Simulation summary

triclinic Br$_2$IIn (P-1) was studied in r2SCAN+rVV10, where its average volume per atom equals 34.2 Å^3/atom.
hexagonal CuHf$_6$Sb$_2$ (P-62m) was studied in r²SCAN, where its shortest Hf–Cu distance equals 2.61 Å and its shortest Hf–Sb distance equals 2.95 Å.
tetragonal ClCs$_2$N$_3$ (P4/mbm) was studied in r2SCAN+rVV10 shifted to the HSE06 gap, where its refractive index at 589 nm (E ⊥ c) equals 1.82 and its refractive index along the c axis at 589 nm equals 1.62.
cubic AgAuCuZn (F-43m) was studied in r²SCAN, where its modulus of rigidity (G) equals 24.8 GPa, its E equals 70.0 GPa, its Poisson's coefficient ν equals 0.41, its ρ equals 12.1 g/cm^3, its modulus of hydrostatic compression equals 134 GPa and its universal anisotropy index A^U equals 24.
orthorhombic La$_6$PdZn$_5$ (Cmmm) was studied in r²SCAN, where its modulus of rigidity (G) equals 23.1 GPa, its E equals 60.5 GPa, its Poisson's coefficient ν equals 0.31, its ρ equals 6.70 g/cm^3, its modulus of hydrostatic compression equals 53.2 GPa and its universal anisotropy index A^U equals 0.27.
Within HSE, triclinic Hf$_7$O$_{15}$Sr (P1) is found to have a calculated smallest direct gap of 5.94 eV, a calculated E$_g$^SOC of 5.93 eV and a calculated minimum direct band gap with spin-orbit coupling of 5.93 eV.
monoclinic AlBiCa$_2$O$_6$ (P2$_1$/c) was studied in r²SCAN, where its effective electron mass in the b direction equals 0.62 m₀, its electron effective mass at 8° from the normal to the ab plane equals 0.77 m₀ and its electron effective mass in a direction tilted 8 degrees from the a axis equals 0.93 m₀.
UPt2Ge2 (P4/nmm) was studied in r²SCAN, where its Bader volume averaged over U sites equals 21.3 Å^3, its Bader volume averaged over Pt sites equals 21.7 Å^3 and its Bader volume averaged over Ge sites equals 14.6 Å^3.
Within r²SCAN, V4C3As (P63/mmc) is found to have an arsenic electric field gradient (V$_{zz}$) of -10.7 ×10²¹ V/m², a η of the EFG at As of 0.00, an unsigned quadrupole coupling constant (QCC) of As of 80.4 MHz and a position of the highest-frequency peak in the arsenic NQR spectrum of 40.2 MHz.
Within r²SCAN, Li2EuGeO2S2 (C2) is found to have an electron effective mass m$_e$* at 21° to [101] of 0.45 m₀, an effective electron mass in the b direction of 0.83 m₀ and an electron effective mass m$_e$* at 9° to [10−1] of 2.5 m₀.
Within r2SCAN+rVV10, tetragonal HgLi$_3$Sb$_4$Sr$_2$ (P-4m2) is found to have a mean Bader charge on lithium atoms of 0.85 e, a mean Bader charge on strontium atoms of 1.43 e, a mean Bader charge on mercury atoms of -0.36 e and a mean Bader charge on antimony atoms of -1.27 e.
triclinic C$_{15}$H$_{10}$Cl$_2$O (P-1) was studied in r2SCAN+rVV10, where its shortest C–H distance equals 1.08 Å, its shortest C–O distance equals 1.23 Å, its closest C–C contact distance equals 1.35 Å and its shortest C–Cl distance equals 1.73 Å.
Within r²SCAN, monoclinic P$_7$Pb (P2$_1$/c) is found to have an elastic stiffness C46 of 3.5 GPa.
Within r2SCAN+rVV10, Ga2BiAs (I-42d) is found to have a Pugh's ratio B/G of 1.64, a longitudinal wave velocity of 3.96 km s⁻¹, a sound velocity v$_T$ (shear mode) of 2.30 km s⁻¹, a mean acoustic wave velocity of 2.55 km s⁻¹, a T$_D$ of 254 K and a κ$_{min}$ of 0.53 W/(m K).
rhombohedral As$_2$CaO$_8$Sr$_2$ (R-3m) was studied in r²SCAN, where its average volume per atom equals 13.5 Å^3/atom.
PdH (Fm-3m) was studied in r²SCAN, where its ε″ (interband, 0.5 eV) equals 0.00, its ε″ (interband, 0.75 eV) equals 0.45, its ε″ (interband, 1 eV) equals 11, its ε″ (interband, 1.25 eV) equals 15, its ε″ (interband, 1.5 eV) equals 13 and its ε″ (interband, 2 eV) equals 9.2.